Simulation summary

C15 HfZn2 (Fd-3m) by PBE (remark: doubtful) → density of states within about 0.4 eV of the Fermi level 0.909 states/eV per atom
ordered LiTa₀.₅Nb₀.₅O₃(010) slab (Amm2, no. 38), 6.6 Å film by HSE06@PBE → ionization potential 9.03 eV
LuLa(112̄0) slab (P6̄m2, no. 187), 7.1 Å film by PBEsol → work function 2.91 eV
CoNi₄(001) slab (C2/m, no. 12), 5.2 Å film by WC → density of states within about 0.2 eV of the Fermi level 1.527 states/eV per atom, spin polarisation near the Fermi level -77.22 %, largest spin moment on one atom 1.686 μB
ordered Cd₀.₄Zn₀.₆Se₀.₄Te₀.₆ (R3m, no. 160) by MACE-MPA-0 (machine-learned potential) → shear modulus (Hill average) 17.35 GPa, Young's modulus (Hill average) 45.84 GPa, elastic constant C11 69.78 GPa, elastic constant C12 30.80 GPa, elastic constant C13 25.55 GPa, elastic constant C33 81.27 GPa
AlCu (Pmmn, no. 59) by r2SCAN (remark: doubtful: it includes the strain energy of another functional's geometry) → formation energy -0.15 eV per atom [measured: AlCu (C2/m): formation enthalpy -9.8 kcal/mol (298 K)]
ReNCl₄ (I4, no. 79), neutral vacant rhenium site, 24-atom cell by HSE06 → calculated gap between filled and empty levels 0.956 eV, net spin moment of the cell 1 μB, largest spin moment on one atom 0.688 μB
CoIrNi₂Si₈ (C2/m, no. 12) by PET-OMat-S (machine-learned potential) → formation energy -0.42 eV per atom
PbSiGe₂(100) slab (Pmn2₁, no. 31), 4.2 Å film by LDA → electron affinity 4.21 eV
wurtzite AlP (P63mc), (10-10) surface, 16.7 Å film by LAK (remark: doubtful: it includes the strain energy of another functional's geometry) → surface energy 0.99 J/m²
NiCu(112̄0) slab (P6̄m2, no. 187), 3.7 Å film by LDA → work function 4.91 eV
Ge₄ZrNbTi₂O₁₆ (I222, no. 23) by MACE-MPA-0 (machine-learned potential) → formation energy -2.42 eV per atom
InGaN2 (R3m), (11-20) surface, 6.7 Å film by PBEsol → mean distance to the nearest neighbour 1.943 Å, distance between the film's outermost nuclei 5.408 Å, shortest distance between two atoms 1.858 Å
Ba₂RuTaO₆ (P4/mmm, no. 123) by PBEsol → volume 13.1 Å³ per atom
ordered Ta₀.₂₅Nb₀.₇₅, (110) film, about 12 Å thick, with W for the outermost Nb by PBEsol → density of states within about 0.2 eV of the Fermi level 1.181 states/eV per atom
GaAlO3 (R3), Pb substituting for Ga (6-fold site), 1 in 8 by mBJ → net spin moment of the cell 1 μB, largest spin moment on one atom 0.256 μB